Simulation summary

Q: What does r2SCAN+rVV10 give for the reaction Ru(PhEt)(Et-chd) → Ru(PhEt)* + Et-chd (Ru(PhEt)(Et-chd) = (1-ethyl-1,4-cyclohexadiene)(ethylbenzene)ruthenium) on amorphous SiO2 with 4.1 Si-CH3 per nm² (1.45 nm² cell) (remark: not checked against measurements; may include the release of crowding strain; one patch of a glass that a learned potential made; the slab may have a lower form)?
A: The overall reaction energy, separated reactants to separated products is 2.41 eV.

Q: What does rev-vdW-DF2//r2SCAN+rVV10 give for the reaction [C2H5O]* + MoCl5 → Cl* + [C2H5O]MoCl4 at a full inhibitor layer of ethanol (bound by EtOH + OH* → C2H5O* + H2O; 3.4 per nm²), less one molecule per cell, on amorphous WO3 with 4.1 OH per nm² (a model of tungsten's native oxide) (1.46 nm² cell) (remark: not checked against measurements; one patch of a glass that a learned potential made)?
A: The energy change of reaction from isolated reactants to adsorbed products is -0.58 eV and the overall reaction energy, separated reactants to separated products is 0.08 eV.

Task: estimate the rev-vdW-DF2//r2SCAN+rVV10 result for the reaction C4H11Si* → C4H9* + H2Si* at a full inhibitor layer of butylsilane (bound by SiH3(nBu) → SiC4H11* + ½ H2; 4.7 per nm²) on bare W(110) (1.48 nm² cell) (remark: r2SCAN+rVV10 missed its lab check on layers' densities and losses; the products may lie far above their lowest places).
Answer: energy of reaction to the adsorbed products 1.58 eV

Task: estimate the optB88-vdW//r2SCAN+rVV10 result for the reaction MoO2Cl2 → MoO2Cl* + Cl* at a full inhibitor layer of pyridine (bound by pyridine → C5H4N* + ½ H2; 4.2 per nm²) on clean platinum (111) surface (supercell area of 1.67 nm²) (remark: not checked against measurements; the inhibitors move aside, over an unknown barrier).
Answer: energy change of reaction from isolated reactants to adsorbed products -0.54 eV